AlH* dissociation to Al* and H* on the Ru(0001) surface by r²SCAN+rVV10//rev-vdW-DF2 (remark: the same calculation in rev-vdW-DF2 missed its lab check) -> reaction barrier measured from the adsorbed reactant 0.04 eV
MoCl5(a) → MoCl4(a) + Cl(a) on the Mo(110) surface with a preadsorbed chlorine density of 5.3 atoms/nm², A = 1.12 nm² by rev-vdW-DF2 (remark: this method missed its lab check on clean surfaces' barriers; the layer rearranges into a higher form than its reference, and a lower one may exist; it may split as it lands; the barrier may be too low, as DFT didn't follow the whole path) -> reaction barrier measured from the adsorbed reactant 0.25 eV, transition-state energy relative to the separately adsorbed products 1.26 eV